Calculated properties

1. gaseous ZrMe2, name: dimethylzirconium: r2SCAN-D4//ωB97X-D3(BJ) (remark: not checked against measurements; a ground state's spin is unsure) VIE 6.39 eV, adiabatic ionization potential 6.22 eV, EA_v 0.48 eV, EA (adiabatic) 0.56 eV
2. SnCl4 + AlH(CH3)2 → SnHCl3 + Al(CH3)2Cl (gas-phase ligand exchange): ωB97X-D3(BJ) length of the reacting Sn–Cl bond in the first reactant 2.28 Å, BO_Mayer(Sn–Cl) of the reacting bond in reactant 1 1.04, Sn partial charge in the first reactant (Hirshfeld scheme) 0.56 e, internuclear distance of the reacting Al–H bond in the second reactant 1.59 Å, Mayer bond index for the Al-H bond that reacts in the second reactant 0.94, Hirshfeld charge of the aluminum atom in the second reactant 0.55 e
3. IrAl (Pm-3m, no. 221), free-standing (110) slab, 4.02 nm thick,, d = 19 ML, current parallel to [1-10], T = 300 K: PBEsol + non-self-consistent spin-orbit coupling on rescaled r2SCAN geometries (remark: not checked against measurements) width-normalized ballistic conductance 12.8 G₀/nm, ballistic Landauer conductance per cross-sectional area G/A 0.247 ×10¹⁵ S/m², (G_bal/A)/(G_bal/A)_bulk 0.806, electrical conductivity normalized to the bulk value for the same constant relaxation time 0.616
4. baddeleyite (ZrO2), ruthenium-for-zirconium substitution (Ru(Zr)), μ_tot(q = -3) = 1 μB, μ_tot(q = -4) = 0 μB, q = -4 in a metastable atomic configuration: DD-r2SCAN (remark: one charge is never the lowest (negative U); it has rearranged away from the named sites) transition level ε(-3/-4) measured from the VBM 5.55 eV, transition level ε(-3/-4) measured down from the CBM 0.46 eV
5. reaction SiH2Cl2* → SiHCl2* + H* on Si-terminated CoSi2(111) precovered with 6.3 CH2CHCH2 per nm², supercell area of 1.12 nm²: harmonic transition-state theory on rev-vdW-DF2 (remark: this method missed its lab check on clean surfaces' barriers; the surface itself rearranges; the search may have missed a lower arrangement of the layer; the barrier may be too low, as DFT didn't follow the whole path; a lower path may have been missed) lg(k_fwd/s⁻¹) at 200 °C -9.3, lg(k_fwd/s⁻¹) at 300 °C -5.7, lg(k_fwd/s⁻¹) at 400 °C -3.1, log10 of the reactive uptake coefficient at 300 °C, excluding site blocking by the layer -18.1
6. an isolated pair of neutral Y and Hg atoms, lowest electronic state found, relative to the separate atoms: scalar-relativistic r2SCAN (remark: not checked against measurements) V(r = 0.35 Å) 10539.2 eV, V(r = 0.4 Å) 7264.3 eV, V(r = 0.45 Å) 5093.8 eV, V(r = 0.5 Å) 3623.3 eV, V(r = 0.6 Å) 1973.1 eV, V(r = 0.7 Å) 1155.9 eV
7. polar Pca2₁ phase of Hf0.5Zr0.5O2 with 3.12 cat.% Mn and compensating vacancies on 1.56% of O sites, stress-free, single Zr16Hf15MnO63 special quasirandom structure, collective polarization reversal through the nonpolar tetragonal intermediate: DFT (LDA) (remark: the same calculation in r2SCAN+rVV10 missed its lab check; real films switch at far lower fields) intrinsic coercive field for forward switching, from the steepest slope of the energy path 11.2 MV/cm, backward intrinsic coercive field (maximum-slope estimate from the switching path) 10.0 MV/cm
8. nickeline (NiAs) (P63/mmc): DFT (r2SCAN) (remark: not checked against measurements; the lattice has imaginary phonons at 295 K in one or more functionals) a-axis Drude plasma energy squared 42.5 eV², (ħω_p,c)² 47.2 eV²